{"compound": "Li3I2Cl", "space_group": "I-4m2, tetragonal", "method": "HSE", "calculated band gap [eV]": 5.5}